Zr$_{2}$SSe$_{3}$ (space group P$\bar{3}$m1), 25% unlike-species pairs, P$\bar{3}$m1 ordering; MACE-MPA-0 (machine-learned potential) (remark: doubtful: it includes the strain energy of another functional's geometry); energy relative to the P3m1 order -0.042 meV/atom
TiNbCrN$_{3}$ (space group P$\bar{3}$m1), 33% unlike-species pairs, P$\bar{3}$m1 ordering; LDA (remark: doubtful: it includes the strain energy of another functional's geometry); energy relative to the P3m1 order -1.915 meV/atom
Sn$_{2}$SSe$_{3}$ (space group P$\bar{3}$m1), 12% unlike-species pairs, P$\bar{3}$m1 ordering; LDA (remark: doubtful: it includes the strain energy of another functional's geometry); energy relative to the P3m1 order 0.069 meV/atom
Zn2SeTe (space group Pmc21); PBE; energy relative to the P3m1 order -11.14 meV/atom
W$_{2}$S$_{3}$Se (space group P$\bar{6}$m2), 20% unlike-species pairs, P$\bar{6}$m2 ordering; LDA (remark: doubtful: it includes the strain energy of another functional's geometry); energy relative to the P3m1 order 0.835 meV/atom
HfMoN$_{2}$ (space group P$\bar{3}$m1), 8% unlike-species pairs, P$\bar{3}$m1 ordering; r²SCAN (remark: doubtful); energy relative to the P3m1 order 9.827 meV/atom
HfTiVN$_{3}$ (space group P$\bar{3}$m1), 33% unlike-species pairs, P$\bar{3}$m1 ordering; r2SCAN+rVV10 (remark: doubtful: it includes the strain energy of another functional's geometry); energy relative to the P3m1 order 1.573 meV/atom
TaNbC2 (space group R-3m); PW91 (remark: doubtful: it includes the strain energy of another functional's geometry); energy relative to the P3m1 order -1.801 meV/atom
Ta3WC2 (space group P-3m1), P-3m1 order with 12% unlike pairs; PET-MAD-S 1.6 (machine-learned potential); energy relative to the P3m1 order 10.30 meV/atom
Sn$_{5}$S$_{8}$Se$_{2}$ (space group P$\bar{3}$m1), 10% unlike-species pairs, P$\bar{3}$m1 ordering; MACE-MPA-0+D3(BJ) (machine-learned potential); energy relative to the P3m1 order -3.388 meV/atom
HfZrTiN3 (space group P-3m1), P-3m1 order with 33% unlike pairs; r²SCAN (remark: doubtful: it includes the strain energy of another functional's geometry); energy relative to the P3m1 order 1.043 meV/atom
In$_{4}$Se$_{3}$S (space group P$\bar{3}$m1), 17% unlike-species pairs, P$\bar{3}$m1 ordering; r²SCAN (remark: doubtful: it includes the strain energy of another functional's geometry); energy relative to the P3m1 order 0.025 meV/atom
NbWMoC$_{3}$ (space group P$\bar{6}$m2), 0% unlike-species pairs, P$\bar{6}$m2 ordering; r²SCAN (remark: doubtful: it includes the strain energy of another functional's geometry); energy relative to the P3m1 order 11.87 meV/atom
ZrNbN$_{2}$ (space group R$\bar{3}$m); PET-OMAD-S (machine-learned potential); energy relative to the P3m1 order -7.746 meV/atom
MoSSe (space group P$\bar{6}$m2); PET-OMAD-S+D3(BJ) (machine-learned potential); energy relative to the P3m1 order 3.381 meV/atom
Mo2SSe3 (space group P-3m1), P-3m1 order with 5% unlike pairs; LDA (remark: doubtful: it includes the strain energy of another functional's geometry); energy relative to the P3m1 order 1.323 meV/atom